Calculations on a C dangling bond (backed by three Si, a C adatom over a second-layer C) with added F near the interface of nitrided SiO2 on the polar faces of 4H-SiC (0.4 Å into the amorphous SiO2 from interface 1, the Si face, (0001), of 4H-SiC against nitrided SiO2) with HISS (remark: one site in one model; the site was built around H, so may be tight; a lower structure may be missing; not checked against measurements) yield a binding energy (positive if bound) relative to a free F atom (charge +1 before and after) of 1.21 eV, a binding energy (positive if bound) relative to a free F atom (charge 0 before and after) of 4.96 eV, a binding energy (positive if bound) relative to a free F atom (Fermi level at the VBM of 4H-SiC) of 2.59 eV, a binding energy (positive if bound) relative to a free F atom (Fermi level at mid-gap of 4H-SiC) of 3.90 eV and a binding energy (positive if bound) relative to a free F atom (Fermi level at the CBM of 4H-SiC) of 4.96 eV. Calculations on an O vacancy (charge +2; 5.5 Å into the amorphous HfO2 from the interface; nearest its centre are O at 1.3 Å, Hf at 2.1 Å and Hf at 2.2 Å) in a stack of amorphous In$_3$GaZn$_2$O$_8$ with an amorphous HfO$_2$ overlayer with PBEsol on HSE06 geometries (remark: atoms' shifts narrowly missed their lab check; one small model of the interface; includes a wider rearrangement of the stack; atoms move off their sites) yield an initial-state O 1s binding-energy shift caused by the defect (one atom 3.3 Å from the defect's centre, the lower in value of 2 sorts there) of 0.15 eV, an initial-state O 1s binding-energy shift caused by the defect (one atom 3.3 Å from the defect's centre, the higher in value of 2 sorts there) of 0.56 eV, an initial-state O 1s binding-energy shift caused by the defect (one atom 3.5 Å from the defect's centre) of 0.38 eV, an initial-state Hf 4f binding-energy shift caused by the defect (one atom 3.5 Å from the defect's centre) of 0.17 eV and an initial-state Hf 4f binding-energy shift caused by the defect (one atom 3.7 Å from the defect's centre) of 0.32 eV. With r2SCAN+rVV10 with HSE06 band edges, we obtain for a potassium interstitial (K$_{i}$) in alpha-MoTe$_2$ (remark: a lower state may be missing) a highest stable charge of 1 e and a lowest stable charge of 0.00 e. With one-shot HSE06 on r2SCAN+rVV10 orbitals and geometries, we obtain for a freestanding (111)-oriented ZrO$_2$ thin film 5 cation layers thick, cut from the ferroelectric orthorhombic Pca2_1 phase (polar direction c, surface excess of 1 O per 46 Å² on each side, as peroxo species) (remark: not checked against measurements; it may have no barrier to the lower form; only metastable) a change in ionisation energy from the bare film (from the bulk band edge, mean of both faces) of -0.05 eV.